TASK predicts that a 2D slab of ordered GeSe0.5Te0.5 (space group No. 26) (2-layer) (remark: doubtful: the cells may differ in a second way, such as a distortion that only some of them made, so their differences needn't come from the stated change) has a conduction band minimum below the vacuum level of 3.11 eV.

HISS gives the (100) surface of MgZn5O6 (space group C2/m) (19.1 Å film) a conduction band minimum below the vacuum level of 2.65 eV.

DFT-r2SCAN gives the (100) surface plane of TlGaSe2 (space group No. 140) (thickness t = 15.9 Å) a conduction band minimum below the vacuum level of 5.00 eV.

N12-SX gives the (010) surface plane of Ag2Zn2TeO6 (space group No. 12) (thickness t = 13.8 Å) a conduction band minimum below the vacuum level of 3.40 eV.

HISS gives the (101) surface plane of MgZrN2 (space group No. 141) (thickness t = 4.0 Å) a conduction band minimum below the vacuum level of 1.88 eV.

DFT-HSE06 gives the (001) surface plane of wolframite-type NiMoO4 (thickness t = 9.7 Å) (remark: not the ground state) a conduction band minimum below the vacuum level of 5.05 eV.

DFT-PBEsol gives the (11-20) surface plane of CdHgSSe (space group No. 156) (thickness t = 10.6 Å) a conduction band minimum below the vacuum level of 4.63 eV.

r2SCAN+D3(BJ) predicts that a 2D slab of SiSbTe3 (space group No. 148) (2-layer) has a conduction band minimum below the vacuum level of 3.86 eV.

DFT-HSE06 predicts that a (001)-oriented film of Sr2SbBr (t_film ≈ 10 Å, surface ∥ parent {100}_cubic) has a conduction band minimum below the vacuum level of 2.50 eV.

N12 predicts that the (010) surface plane of SrZn2F6 (space group No. 12) (thickness t = 4.0 Å) has a conduction band minimum below the vacuum level of 2.90 eV.

HISS gives the (100) surface of KAg2PSe4 (space group I-42m) (3.4 Å film) a conduction band minimum below the vacuum level of 2.98 eV.

DFT-HSE06 predicts that a Cl atom occupying a Se lattice site in a sheet of Mg2SeI2 (substituted fraction x = 1/9) has a conduction band minimum below the vacuum level of 3.13 eV.